Simulation summary

Compound, System, Functional, Remark, Result
NH3* → NH2* + H* on Mo(110) precovered with 2.9 (CH3)3CN/nm², supercell area of 1.75 nm², RPBE//rev-vdW-DF2, -, activation energy from the adsorbed reactant 0.76 eV; transition-state energy relative to the separately adsorbed products 1.64 eV
the reaction CH2CHCH2O* → CH2CHCHO* + H* on Ru(0001), -, rev-vdW-DF2, this method missed its lab check, activation energy from the adsorbed reactant 0.47 eV
the reaction CHOH* → CH* + OH* on Si-terminated C54-TiSi2(111), -, rev-vdW-DF2, this method missed its lab check, activation energy from the adsorbed reactant 0.38 eV
reaction acac* → CH3C(CH)O* + CH3CO* on Ir(211), acac: acetylacetonate, optB88-vdW//rev-vdW-DF2, the same calculation in rev-vdW-DF2 missed its lab check, activation energy from the adsorbed reactant 0.64 eV
CCHCHC* dissociation into CHCHC* and C* on Rh(111), -, r2SCAN+rVV10//rev-vdW-DF2, the same calculation in rev-vdW-DF2 missed its lab check; the slab's lower magnetic state isn't used, activation energy from the adsorbed reactant 1.54 eV
the reaction C2H4* → 2 CH2* on Si-terminated NbSi2(10-12), -, r2SCAN+rVV10//rev-vdW-DF2, the same calculation in rev-vdW-DF2 missed its lab check, "activation energy from the adsorbed reactant 1.02 eV; apparent activation barrier, referenced to the gas-phase reactant -0.34 eV"